Calculated properties

## Ti2FeIr2CuGa2 (P-4m2), (001) biaxial strain, ε∥ = -1.5%, ε⊥ = 0
BEEF-vdW results
magnetic moment: 0.1 μB/atom

## ScAl2Ga2N5 (I-4m2)
MACE-MPA-0+D3(BJ) (machine-learned potential) results
elastic constant C44: 97.97 GPa
Poisson's ratio (Hill average): 0.307
longitudinal speed of sound in a polycrystal: 7.793 km/s
transverse speed of sound in a polycrystal: 4.114 km/s
elastic Debye temperature: 605.2 K

## Zr2TiSn2Se10 (P3m1), under uniaxial strain of -0.8% in the [1-100] direction
rev-vdW-DF2 results
remark: doubtful: the gap is so narrow that the bands may be crossed or inverted
theoretical band gap: 0.0 eV

## Sc6Sn2O (P-3m1)
SevenNet-0 (machine-learned potential) results
elastic constant C44: 9.95 GPa
Poisson's ratio (Hill average): 0.436
longitudinal speed of sound in a polycrystal: 4.662 km/s
transverse speed of sound in a polycrystal: 1.569 km/s
elastic Debye temperature: 196.0 K

## Cu2Al2SeTe3 (C2)
GGA-PBEsol results
electron effective mass: 0.12 m_e

## Sr3SnHf2O9 (P4/mmm), P = 1.5 GPa
TPSS results
hole mass (harmonic mean over directions): 1.288 m_e

## KLiIrCl6 (P312)
DFT-LDA results
magnetic moment: 0.1 μB/atom

## BaLiSi (P63/mmc)
DFT-LDA results
remark: doubtful: it includes the strain energy of another functional's geometry
formation energy: -0.2 eV/atom

## NaGaSi (P4/nmm)
r²SCAN results
density: 3.239 g/cm³
mean distance to the nearest neighbour: 2.750 Å
lattice constant a: 4.128 Å
lattice constant c: 7.268 Å
mean distance from the Ga site to its 4 nearest neighbours: 2.572 Å

## C16H12Se2 (P21/c)
HSE06+D3 results
density: 1.765 g/cm³
mean distance to the nearest neighbour: 1.199 Å
lattice constant a: 13.92 Å
lattice constant b: 7.033 Å
lattice constant c: 17.97 Å
β of the conventional cell: 129.2 °

## Zn4SeSTe2 (Ama2)
HSE results
volume: 25 Å³/atom

## Zr3Bi2As (Cmcm), fixed Zr3Bi2Sb cell
r²SCAN results
bulk modulus: 76 GPa